Computed values

clean (0001) facet of Ru, reaction HfCpCl3 → Hf(C5H5)Cl2* + Cl* (HfCpCl3 = trichloro(cyclopentadienyl)hafnium) at a full inhibitor layer of acetylacetone (enol) (bound by Hacac → C5H7O2* + ½ H2; 2.5 per nm²), 1.57 nm² supercell, gas pressure 10 Pa; transition-state theory on optB88-vdW//r2SCAN+rVV10 (remark: not checked against measurements; from a constrained structure, not a true saddle; the inhibitors move aside, over an unknown barrier; the top may be a constrained point on the way into the layer; with estimated vibrations); log10 of the first-order rate constant for reaction of the adsorbed species, in s⁻¹, at 250 °C: 0.8
hydroxylated wurtzite ZnO(0001), with 5.6 bridging OH per nm², bis(cyclopentadienyl)ruthenium adsorbed, 1.08 nm² cell; rev-vdW-DF2//r2SCAN+rVV10 (remark: not checked against measurements; the polar slab has an unscreened field); molecular adsorption energy, E(surface + molecule) − E(surface) − E(molecule): -0.57 eV
bare TiN(100), reaction [C4H10Si]H* + MoCl5 → [C4H10Si]MoCl4* + HCl at a full inhibitor layer of butylsilane (bound by SiH3(nBu) → SiC4H11* + ½ H2; 5.6 per nm²), less one molecule per cell,, 1.78 nm² cell; r2SCAN+rVV10 (remark: not checked against measurements; other bonds change too); ΔE_rxn (separated reactants → separated products): 0.41 eV
clean (0001) facet of Co, reaction CoCp2 → C10H9Co* + H* (by C-H scission; CoCp2 = bis(cyclopentadienyl)cobalt) at a full inhibitor layer of butanethiol (bound by BuSH → C4H9S* + ½ H2; 6.1 per nm²), 1.47 nm² supercell, gas pressure 10 Pa; transition-state theory on optB88-vdW//r2SCAN+rVV10 (remark: not checked against measurements; a surface atom is drawn up, over an unknown barrier; from a constrained structure, not a true saddle; its electronic state is in doubt; the final products' energy is unknown; with estimated vibrations); log10 of the site-normalized net reaction rate in s⁻¹ at 150 °C, with competing channels neglected: -60.6; log10 of the site-normalized net reaction rate in s⁻¹ at 250 °C, with competing channels neglected: -49.3; log10 of the site-normalized net reaction rate in s⁻¹ at 350 °C, with competing channels neglected: -41.6
amorphous HfO2 with 6.7 OH per nm², reaction OH* + OctSH → C8H17S* + H2O (OctSH = 1-octanethiol), 2.39 nm² cell; optB88-vdW//r2SCAN+rVV10 (remark: not checked against measurements; one patch of a glass that a learned potential made); adsorbed-product state energy with respect to the isolated reactants: -1.25 eV; ΔE_rxn (separated reactants → separated products): -0.33 eV; reaction energy between isolated reactants and isolated products, surface annealed: -0.56 eV; energy required to desorb the gaseous product: 0.92 eV
H-capped germanium (100)-(2×1) surface, one H on each atom of the dimers, reaction Ge-H* + MoCl5 → Ge-Cl* + MoHCl4, 1.28 nm² supercell, gas pressure 10 Pa; transition-state theory on r2SCAN+rVV10 (remark: this method missed its lab check on sticking probabilities; a lower path may exist; an electron probably moves on adsorption; with estimated vibrations); log₁₀ of the Arrhenius prefactor for the surface reaction starting from the adsorbed state, in s⁻¹, at 250 °C: 12.2; log10 of the first-order rate constant for reaction of the adsorbed species, in s⁻¹, at 250 °C: 5.8
Cu2O(100) with 5.6 bridging OH per nm² (a model of copper's native oxide), carrying the product of Mo(cht)(CO)3 → Mo(cht)(CO)2* + CO, reaction Mo(cht)(CO)2* + H2 → MoH(CO)2(cht·H)*, 1.43 nm² supercell, gas pressure 10 Pa; transition-state theory on HSE06-D3(BJ)//r2SCAN+rVV10 (remark: not checked against measurements; the reference surface relaxed to a lower form; with estimated vibrations); log10 of the first-order rate constant for reaction of the adsorbed species, in s⁻¹, at 250 °C: 1.0
clean (111) facet of Cu, bis(ethylcyclopentadienyl)ruthenium adsorbed on a full inhibitor layer of 1-hexene (bound by BuCHCH2 → C6H11* + ½ H2; 2.7 per nm²), cell footprint 1.48 nm²; optB88-vdW//r2SCAN+rVV10 (remark: not checked against measurements); molecular adsorption energy, E(surface + molecule) − E(surface) − E(molecule): -1.10 eV
wurtzite CoO(0001) with 5.7 bridging OH per nm² (a model of native cobalt oxide), reaction O-[C6H11]* + Ru(EtCp)2 → O-Ru(EtCp)* + [C6H11]EtCp* (Ru(EtCp)2 = bis(ethylcyclopentadienyl)ruthenium) at a full inhibitor layer of 3-hexyne (bound by hexyne + H* → C6H11*; 2.8 per nm²), less one molecule per cell,, 1.40 nm² supercell, gas pressure 10 Pa; transition-state theory on r2SCAN+rVV10 (remark: not checked against measurements; a higher saddle may lie on the way; an unconfirmed saddle; the product can fall back, so it assumes a further step that takes 1 s; with estimated vibrations); log10 of the site-normalized net reaction rate in s⁻¹ at 150 °C, with competing channels neglected: -31.5; log10 of the site-normalized net reaction rate in s⁻¹ at 250 °C, with competing channels neglected: -26.3; log10 of the site-normalized net reaction rate in s⁻¹ at 350 °C, with competing channels neglected: -24.3
disordered RuO2/Ru(0001) with 3.8 OH nm⁻², a stand-in for ruthenium's native oxide, reaction O-H* + Hf(NMe2)4 → O-Hf(NMe2)3* + HNMe2 (Hf(NMe2)4 = tetrakis(dimethylamido)hafnium) at a full inhibitor layer of bis(dimethylamino)dimethylsilane (bound by SiMe2(NMe2)2 + H* → SiC4H12N* + C2H7N; 1.9 per nm²), cell footprint 1.57 nm²; optB88-vdW//r2SCAN+rVV10 (remark: not checked against measurements; its electronic state is in doubt; one patch of a glass that a learned potential made); adsorbed-product state energy with respect to the isolated reactants: -1.17 eV; ΔE_rxn (separated reactants → separated products): -1.62 eV
clean (110) facet of W, tris(methylcyclopentadienyl)yttrium adsorbed, cell footprint 1.13 nm²; RPBE//r2SCAN+rVV10 (remark: not checked against measurements; crowded by its periodic images; the adsorbed molecule has a nearly broken bond); molecular adsorption energy, E(surface + molecule) − E(surface) − E(molecule): -0.39 eV
a-MoO3 with 4.1 OH/nm² (Mo native oxide model), HfCl4 adsorbed on a full inhibitor layer of pyridine (bound by pyridine → C5H4N* + H*; 2.0 per nm²), less one molecule per cell,, cell footprint 1.46 nm²; rev-vdW-DF2//r2SCAN+rVV10 (remark: not checked against measurements; a better pose may have been missed; one patch of a glass that a learned potential made); molecular adsorption energy, E(surface + molecule) − E(surface) − E(molecule): -1.53 eV
methylated amorphous SiO2 (a model of SiOCH), with 2.8 Si-CH3 and 1.4 OH per nm², reaction O-[C3H9Si]* + Mn(iPr-amd)2 → O-Mn(iPr-amd)* + [C3H9Si]iPr-amd (Mn(iPr-amd)2 = bis(N,N'-diisopropylacetamidinato)manganese) at a full inhibitor layer of (dimethylamino)trimethylsilane (bound by SiMe3(NMe2) + H* → SiC3H9* + C2H7N; 0.7 per nm²), 1.45 nm² cell, gas at 10 Pa; transition-state theory on HSE06-D3(BJ)//r2SCAN+rVV10 (remark: not checked against measurements; one patch of a glass that a learned potential made; the slab may have a lower form; with estimated vibrations); log10 of the site-normalized net reaction rate in s⁻¹ at 150 °C, with competing channels neglected: -21.9; log10 of the site-normalized net reaction rate in s⁻¹ at 250 °C, with competing channels neglected: -19.1; log10 of the site-normalized net reaction rate in s⁻¹ at 350 °C, with competing channels neglected: -17.1
Si0.5Ge0.5(100)-(2×1) with the dangling bond of each dimer atom saturated by one H, reaction Ge-H* + HfCp(NMe2)3 → Ge-Hf(C5H5)(NMe2)2* + HNMe2 (HfCp(NMe2)3 = (cyclopentadienyl)tris(dimethylamido)hafnium), cell footprint 1.22 nm²; r2SCAN+rVV10 (remark: this method missed its lab check on barriers; one random arrangement of the alloy); activation energy Ea referenced to the adsorbed state: 0.27 eV; ΔETS (vs. separated reactants): -0.41 eV
amorphous Al2O3 with 7.2 OH/nm², reaction O-H* + GaCl3 → O-GaCl2* + HCl, 1.11 nm² supercell, gas pressure 10 Pa; transition-state theory on ωB97M-V//r2SCAN+rVV10 (remark: r2SCAN+rVV10 missed its lab check on sticking probabilities; includes a surface proton's move; one patch of a glass that a learned potential made; other bonds change too; the saddle covers only part of the step; the slab has a lower form); log10 of the first-order rate constant for reaction of the adsorbed species, in s⁻¹, at 250 °C: -0.5
bare Ta(110), reaction MoF6 → MoF4* + F* + F* (in which further bonds part too), 1.23 nm² cell, gas at 10 Pa; transition-state theory on optB88-vdW//r2SCAN+rVV10 (remark: r2SCAN+rVV10 missed its lab check on sticking probabilities; a higher saddle may lie on the way; a lower path may exist; from a constrained structure, not a true saddle; its electronic state is in doubt; other bonds change too; the adsorbed molecule has a nearly broken bond; the path was followed in a higher electronic state; with estimated vibrations); log10 of the first-order rate constant for reaction of the adsorbed species, in s⁻¹, at 250 °C: 10.9
a-Si3N4 with 4.3 NH2/nm² and 4.3 NH/nm², reaction N-H* + Ru(EtCp)2 → N-Ru(EtCp)* + EtCpH (Ru(EtCp)2 = bis(ethylcyclopentadienyl)ruthenium) at a full inhibitor layer of 1,2-ethanedithiol (bound by ethanedithiol + NH2* → C2H5S2* + NH3; 3.4 per nm²), less one molecule per cell,, cell footprint 1.16 nm²; ωB97M-V//r2SCAN+rVV10 (remark: not checked against measurements; its edge-sharing tetrahedra may be unusually reactive; one patch of a glass that a learned potential made; the reference layer relaxed to a lower form; the slab has a lower form); adsorbed-product state energy with respect to the isolated reactants: 1.42 eV
amorphous InGaZnO4 with 6.9 OH/nm², reaction Hf(NEtMe)4 → Hf(NEtMe)3* + NEtMe* (Hf(NEtMe)4 = tetrakis(ethylmethylamido)hafnium), cell footprint 2.33 nm²; HSE06-D3(BJ)//r2SCAN+rVV10 (remark: r2SCAN+rVV10 missed its lab check on barriers; a higher saddle may lie on the way; a lower path may exist; includes a rearrangement of the surface; one patch of a glass that a learned potential made; the adsorbed molecule has a nearly broken bond; the slab has a lower form); activation energy Ea referenced to the adsorbed state: 1.07 eV
amorphous WO3 with 4.1 OH per nm² (a model of tungsten's native oxide), carrying the product of Ru(PhEt)(Et-chd) → Ru(PhEt)* + Et-chd, reaction Ru(PhEt)* + H2 → RuH(PhEt)* + H* (with that H on an atom that held the fragment), 1.46 nm² supercell, gas pressure 10 Pa; transition-state theory on HSE06-D3(BJ)//r2SCAN+rVV10 (remark: not checked against measurements; a lower path may exist; its electronic state is in doubt; one patch of a glass that a learned potential made; the precursor's own reaction is doubtful); Arrhenius activation energy referenced to the adsorbed state at 250 °C: 0.72 eV; log10 of the first-order rate constant for reaction of the adsorbed species, in s⁻¹, at 250 °C: 5.3; log10 of the backward rate constant (s⁻¹) at 250 °C: 6.5; log10 of the forward rate per site in s⁻¹ at 250 °C, ignoring the reverse reaction: -2.4
Si(100)-(2×1), with one H on each dimer atom, carrying the product of RuO4 → RuO3* + O* (with further changes of bonds, opening one of the surface's Si-Si bonds, with one of its O inserted into a bond of the surface), reaction RuO(μ-O)2* + H2 → RuH(OH)(μ-O)2*, 1.18 nm² supercell, gas pressure 10 Pa; transition-state theory on r2SCAN+rVV10 (remark: not checked against measurements; its electronic state is in doubt; other bonds change too; the precursor's own reaction is doubtful; the product can fall back, so it assumes a further step that takes 1 s; the reference surface relaxed to a lower form; the surface rearranged as it relaxed); log10 of the site-normalized net reaction rate in s⁻¹ at 150 °C, with competing channels neglected: -1.6; log10 of the site-normalized net reaction rate in s⁻¹ at 250 °C, with competing channels neglected: 0.5; log10 of the site-normalized net reaction rate in s⁻¹ at 350 °C, with competing channels neglected: -0.4; log10 of the site-normalized net reaction rate in s⁻¹ at 450 °C, with competing channels neglected: -1.7
amorphous TiO2 with 4.1 OH per nm², carrying the product of Ru(acac)2(CO)2 → Ru(acac)2(CO)* + CO, reaction Ru(acac)2(CO)* + H2 → RuH(acac)(CO)* + Hacac, 1.46 nm² supercell, gas pressure 10 Pa; transition-state theory on r2SCAN+rVV10 (remark: not checked against measurements; one patch of a glass that a learned potential made); log10 of the site-normalized net reaction rate in s⁻¹ at 150 °C, with competing channels neglected: -9.4; log10 of the site-normalized net reaction rate in s⁻¹ at 250 °C, with competing channels neglected: -7.2; log10 of the site-normalized net reaction rate in s⁻¹ at 350 °C, with competing channels neglected: -5.8; log10 of the site-normalized net reaction rate in s⁻¹ at 450 °C, with competing channels neglected: -4.7
clean (111) facet of Pt, reaction MoCl5 → MoCl4* + Cl* at a full inhibitor layer of pyridine (bound by pyridine → C5H4N* + ½ H2; 4.2 per nm²), less one molecule per cell,, cell footprint 1.67 nm²; optB88-vdW//r2SCAN+rVV10 (remark: not checked against measurements; an unconfirmed saddle; the inhibitors move aside, over an unknown barrier); ΔETS (vs. separated reactants): -1.73 eV; activation energy Ea referenced to the adsorbed state: 0.03 eV; change in transition-state energy due to the inhibitor (inhibited − uninhibited, most favorable site on each): 0.61 eV
rutile SnO2(110) terminated by 4.7 terminal and 4.7 bridging OH groups per nm², reaction O-H* + Ru(tmm)(CO)3 → O-Ru(CO)3(tmm·H)* (Ru(tmm)(CO)3 = tricarbonyl(trimethylenemethane)ruthenium), cell footprint 1.29 nm²; r2SCAN+rVV10 (remark: not checked against measurements; other bonds change too; sensitive to the slab's thickness); adsorbed-product state energy with respect to the isolated reactants: -0.36 eV